Calculated properties

- Fr3Cu2Cl6 (I4/mmm): r²SCAN+rVV10 volume 30 Å³/atom
- TiNiGa (P6_3/mmc): r2SCAN mean Bader basin volume (Ti) 10.4 Å³, mean Bader basin volume (Ni) 14.9 Å³, mean Bader basin volume (Ga) 15.4 Å³
- Ti3O (P312): r2SCAN calculated band gap 0.0 eV
- C26H38N6S2 (P-1): r²SCAN+rVV10 elastic constant (C45) 0.3 GPa, elastic constant (C46) -0.2 GPa, elastic constant (C56) 2.9 GPa
- YCu3(OH)6Cl3 (P-3m1): r2SCAN electron effective mass 22.00 m_e
- V2CrZn (P4/mmm): r2SCAN interband ε2 (3 eV) 26, interband ε2 (5 eV) 8.1
- Y6Se5 (C2/m): r²SCAN+rVV10 permittivity at 633 nm (ε1) -8.0, permittivity at 633 nm (ε2) 7.7
- Ac5O4(TeO3)2I3 (C2/m): r2SCAN electrons per atom (filled shells, Ac 6d) 1.1, band centre from the valence band top (filled shells, Ac 6d) -2.46 eV, electrons per atom (filled shells, Ac 5f) 0.4, band centre from the valence band top (filled shells, Ac 5f) -1.95 eV, electrons per atom (filled shells, Te 5s) 1.3, band centre from the valence band top (filled shells, Te 5s) -8.86 eV
- YIrGa2 (Cmcm): r2SCAN states at the Fermi level per eV per atom of its element (Y 4d) 0.77, states at the Fermi level per eV per atom of its element (Ir 5d) 0.56, states at the Fermi level per eV per atom of its element (Ga 4s) 0.043, states at the Fermi level per eV per atom of its element (Ga 4p) 0.42
- Tl2HfO3 (P2_1/m): r²SCAN+rVV10 field gradient Vzz (Hf) 23.7 ×10²¹ V/m², field gradient's asymmetry (Hf) 0.06, quadrupole coupling size (Hf) 1929 MHz, highest NQR line (Hf) 413 MHz
- SrCuScTe3 (P21/m): r²SCAN+rVV10 elastic constant (C46) -0.6 GPa
- MnInWO6 (P4_2nm): r²SCAN+U electron density of states mass 5.4 m_e, effective density of conduction states at 300 K 3.1e+20 per cm³, distance to the next conduction band of its spin 0.00 eV, distance to the conduction bottom of the other spin 0.85 eV, hole mass 1.6 m_e, hole density of states mass 2.6 m_e
- alpha-AgSO4 (C2/c): r2SCAN electron mass (at 2° from a) 1.3 m_e, electron mass (at 2° from the normal to the ab plane) 14 m_e, electron mass (along b) 20 m_e
- RbAg4Br7 (Immm): r²SCAN+rVV10 permittivity at 633 nm (ε1) 0.10, permittivity at 633 nm (ε2) 0.98
- AgCu2InF8 (I-4): r2SCAN energy above hull 87 meV/atom, cohesive energy 3.64 eV/atom, density 5.55 g/cm³
- MnRuIr3 (C2/m): r2SCAN formation energy -0.2 eV/atom
- HfZrCo (Ima2): r2SCAN calculated band gap 0.0 eV
- Mg2HfZr (P21/m): r2SCAN resistivity times mean free path along worst axis 27.9 ×10⁻¹⁶ Ω m²
- InPuSnBr6 (P-31c): r²SCAN+rVV10 shifted to the HSE06 gap calculated onset above band gap 0.38 eV, onset of direct absorption at 10 per μm 4.50 eV, direct absorption at 589 nm 0.00 per μm, efficiency of an ideal solar cell 0.5 μm thick by direct absorption 7.1 %
- YVO3 (P63cm): r²SCAN+U mean Bader charge (Y) 2.23 e, mean Bader charge (V) 1.92 e, mean Bader charge (O) -1.38 e
- Ti4Ni2Pd3 (C2/m): r2SCAN states at the Fermi level 0.89 per eV per atom
- AgBiCr2O8 (P-3m1): r2SCAN r2SCAN gap without the coupling 1.86 eV
- NiPd2 (C2/m): r2SCAN mean Bader charge (Ni) 0.35 e, mean Bader charge (Pd) -0.17 e
- Cs3Sr2Br4Cl3 (Imm2): r²SCAN+rVV10 shifted to the HSE06 gap refractive index at 589 nm (along a) 1.65, refractive index at 589 nm (along b) 1.66, refractive index at 589 nm (along c) 1.66